Computed values

When MgGeS$_{2}$ (R-3m) is calculated with PET-OMat-S (machine-learned potential), the volume per atom is 19 A^3/atom.
We ran HSE06 hybrid DFT on LaCu$_{2}$Al$_{3}$ (P6/mmm) and found that its volume per atom is 18 A^3/atom.
We ran r2SCAN meta-GGA on Mo$_{3}$Rh$_{2}$Cu$_{3}$ (P-4m2) and found that its mass density is 10.36 g cm⁻³, its average distance from each atom to its closest neighbor is 2.653 angstrom, its lattice parameter a is 3.848 angstrom, its unit cell dimension c is 7.410 angstrom and its Rh-site bond length averaged over the 12 nearest neighbours is 2.688 angstrom.
We ran DFT (PBEsol) on Ti$_{3}$Zn$_{2}$In (P4/mmm) and found that its second-order elastic constant C$_{33}$ is 166.0 GPa, its second-order elastic constant C$_{44}$ is 95.59 GPa, its VRH Poisson's ratio is 0.294, its isotropic aggregate V$_{P}$ is 5.355 km s⁻¹, its polycrystalline transverse sound velocity is 2.893 km s⁻¹ and its Debye temperature Θ$_{D}$ from the average sound velocity is 381.2 K.
When V$_{4}$GaGeC$_{2}$ (P-6m2) is calculated with PET-OMat-S (machine-learned potential), the Voigt–Reuss–Hill shear modulus is 116.3 GPa, the E$_{VRH}$ is 284.1 GPa, the second-order elastic constant C$_{11}$ is 306.3 GPa, the second-order elastic constant C$_{12}$ is 90.93 GPa, the second-order elastic constant C$_{13}$ is 111.2 GPa and the second-order elastic constant C$_{33}$ is 289.9 GPa.
We ran DFT (PBEsol) on TiRh$_{3}$ (Pm-3m) (-1.5% uniaxial deformation along [001]) and found that its theoretical E$_{gap}$ is 0.0 eV. In the lab, unstrained TiRh3 (Pm-3m) shows a band gap of 0 eV (a metal, no gap).
When Cu2O (Pn-3m) (+2% biaxial strain in the (110) plane) is calculated with PBE0, the theoretical E$_{gap}$ is 2.7 eV. Experimentally, unstrained Cu2O (Pn-3m) has a band gap of 2.1 eV (298 K).
When Ta4W4TiRu (P-1) is calculated with MS-PBEl, the density of states within about 0.4 eV of the Fermi energy is 0.645 states/eV per atom.
When Hf$_{2}$NbSi (P4/mmm) is calculated with PET-OMAD-S (machine-learned potential), the second-order elastic constant C$_{44}$ is 58.28 GPa, the VRH Poisson's ratio is 0.344, the isotropic aggregate V$_{P}$ is 4.163 km s⁻¹, the polycrystalline transverse sound velocity is 2.033 km s⁻¹ and the Debye temperature Θ$_{D}$ from the average sound velocity is 258.6 K.
We ran PET-MAD-S 1.6 (machine-learned potential) on RbAgInF$_{6}$ (C2) and found that its wavenumber of the lowest-lying optical phonon at the Brillouin zone centre (negative if imaginary) is 56.20 cm-1.
We ran r2SCAN meta-GGA on PtNiSi$_{4}$ (R-3m) and found that its density of states within about 0.2 eV of the Fermi energy is 0.300 states/eV per atom, its Voigt–Reuss–Hill shear modulus is 24.30 GPa, its E$_{VRH}$ is 69.42 GPa, its second-order elastic constant C$_{11}$ is 204.6 GPa, its second-order elastic constant C$_{12}$ is 156.8 GPa and its second-order elastic constant C$_{13}$ is 123.8 GPa.
When IrAsTe (Pmn2$_{1}$) (+2% biaxial (100) strain at constant perpendicular cell length) is calculated with DFT (PBEsol), the elastic strain energy is 16.15 meV atom⁻¹ and the mean in-plane stress (negative in compression) is 6.080 GPa.